First-principles data

| crystal | space group | method | remark | result |
|---|---|---|---|---|
| RaAu2S2 | I41/amd | hybrid DFT (HSE06) | - | calculated band gap 2.7 eV |
| ZrNb3C4 | R-3m | DFT (r2SCAN) | - | bulk modulus B 291 GPa |
| Ti2O3(SO4) | C2/m | r2SCAN+rVV10 | - | mass density 3.60 g/cm^3; energy relative to competing phases 41 meV/atom; crystal binding energy relative to isolated atoms 5.85 eV atom⁻¹ |
| VWCu2 | P-3 | DFT (r2SCAN) | the magnetic order is undecided | net spin moment 0.0 Bohr magnetons per atom |
| Re3Se4F | C2/m | r2SCAN+rVV10 | - | formation enthalpy -0.8 eV atom⁻¹ |
| Na3SrCrW2ReO12 | P1 | r2SCAN+U | - | energy gain of the lowest magnetic state found (collinear or noncollinear) over the trial's own order 0.0 meV per magnetic atom; energy gain of noncollinear order at fixed geometry 0.0 meV per magnetic atom; energy lowering from the most stable collinear to a non-collinear spin structure 0.0 meV per magnetic atom; E(lowest coplanar or collinear) − E(noncoplanar) 0.0 meV per magnetic atom; ΔE = E(FM) − E(lowest order, noncollinear included) 110 meV per magnetic atom; magnetization allowing for noncollinear spins 0.00 T |
| SmCoGe | P4/nmm | DFT (r2SCAN) | - | modulus of rigidity 50 GPa; Young's modulus 125 GPa |
| Cu2RuWO6 | R-3 | DFT (r2SCAN) | - | formation enthalpy -1.3 eV atom⁻¹ |
| Ba5Ru2O10 | P63/mmc | DFT (r2SCAN) | - | bulk modulus B 89 GPa |
| Ba2MgTe3 | Pnma | DFT (r2SCAN) | - | net spin moment 0.0 Bohr magnetons per atom |
| Sr6CoRuSi | P63/mmc | DFT (r2SCAN) | - | mean atomic volume 40 Å³/atom |
| Nd2CoMnO6 | P21/c | r2SCAN+U | - | formation enthalpy -2.8 eV atom⁻¹ |